Simulation summary

With DFT-HSE06, we obtain for an As dangling bond (backed by one As, one Ga and one In) with added Cl near the interface of Al2O3 on As-terminated In0.5Ga0.5As(001) (1.3 Å deep in In0.5Ga0.5As, measured from interface 2, its As-terminated (001) bottom face adjoining Al2O3) (remark: one site in one model; a metastable level; a lower structure may be missing; the passivant also bonds to other atoms; a nearby site is lower; a lower state of another sort isn't counted; the carrier is trapped on other atoms nearby; this method missed its lab check) a (+1/0) charge transition level above the VBM of In0.5Ga0.5As of 0.07 eV.
Calculations on an As vacancy near the pseudomorphic In0.5Ga0.5As/InP(001) interface (In0.5Ga0.5As side of interface 1, d = 3.7 Å, NN = 2 Ga + 2 In) with DFT-HSE06 (remark: one site in one model; one charge is only metastable; the defect moves or rebonds away from this site; not converged with the cell's size; this method missed its lab check) yield a (-1/-3) charge transition level above the VBM of In0.5Ga0.5As of 1.06 eV, a (-1/-3) charge transition level below the CBM of In0.5Ga0.5As of -0.54 eV, a (-1/-3) charge transition level above the VBM of InP of 1.52 eV, a (-1/-3) charge transition level below the CBM of InP of -0.20 eV, a (-2/-3) charge transition level above the VBM of In0.5Ga0.5As of 0.94 eV and a (-2/-3) charge transition level below the CBM of In0.5Ga0.5As of -0.43 eV.